First-principles data

Within PET-MAD-S 1.6 (machine-learned potential), MoTiGe2Si2 (space group F222) is found to have an atomic volume of 14.4 Å^3/atom.
TiTaN (space group P3m1) (on the lattice of TiWN) was studied in DFT (PBEsol), where its electronic density of states near the Fermi level (within about 0.2 eV) equals 0.251 states/eV per atom, its avg. Fermi velocity v_F equals 4.031 10⁵ m/s, its polarization-averaged intraband plasma energy equals 3.323 eV, its ω_p (basal plane) equals 3.090 eV, its c-axis Drude plasma frequency equals 3.744 eV and its (ρλ)_avg over directions equals 21.52 10⁻¹⁶ Ω m².